Simulation summary

At the HISS level, Mo substituting for Ti (Mo_Ti) (3-fold site) in Hf4Ti4C5 [R3m] (6.25% Mo) (remark: doubtful: the average over energy may be far from the value at the Fermi level itself, and can even change the other way) shows an electronic density of states near the Fermi level (within about 0.4 eV) of 0.272 states/eV per atom.